Task: estimate the a dielectric-dependent hybrid + spin-orbit coupling result for PbHfO3/KTa0.75Nb0.25O3 on PbHfO3(001) (remark: this method failed a lab check: barrier for electrons).
Answer: conduction-band edge of KTa0.75Nb0.25O3 above that of PbHfO3 -0.878 eV

Q: What does r²SCAN+rVV10 give for Rh(001)/tetragonal zirconia-type ZrO2(101) (remark: this method failed a lab check: a work of adhesion's change between two substrates)?
A: The work of separation (WoS) is 1.65 J/m², the metal–substrate work of adhesion Wa (not exceeding 2σ_metal) is 1.65 J/m² and the Young–Dupré contact angle is 118 deg.